Simulation summary

[r²SCAN+U] TlFe3(SO4)2(OH)6 (R-3m): magnetic moment per atom = 0.19 μB per atom
[DFT-r2SCAN] CeHf3O8 (P1): Kurtz–Perry effective second-harmonic generation coefficient dKP = 7.36 pm/V, largest second-harmonic generation d coefficient for all-parallel polarisations = 13.0 pm/V, Miller's rule coefficient Δ = 0.089 pm/V
[r²SCAN+SOC] KC3O5N4H (P-1), mobile holes (h⁺) (remark: The holes are so heavy that they may hop rather than move in bands, which the calculation assumes): thermopower at 300 K for a doping level of 1e+18 cm⁻³ = 774 uV/K, thermopower at 300 K for a doping level of 1e+19 cm⁻³ = 575 uV/K, thermopower at 300 K for a doping level of 1e+20 cm⁻³ = 376 uV/K, thermopower at 300 K for a doping level of 1e+21 cm⁻³ = 173 uV/K
[r²SCAN+U] AgMn3O8 (C2/m): average on-site IFC (Ag) = 139 N/m, average on-site IFC (Mn) = 537 N/m, average on-site IFC (O) = 204 N/m